Calculated properties

- Fe4PtPd3 in P4/mmm: PET-OMat-S (machine-learned potential) ΔE$_{f}$ -0.1 eV/atom
- MoGa in Pm-3m, no. 221: vdW-DF-C09 (remark: doubtful: it includes the strain energy of another functional's geometry) ΔE$_{f}$ 0.2 eV/atom
- Mo2Co3Si in P63/mmc: SOGGA ΔE$_{f}$ -0.4 eV/atom
- Cu$_{2}$InGaS$_{4}$ in I-42m, no. 121: DFT-HSE06 ΔE$_{f}$ -0.7 eV/atom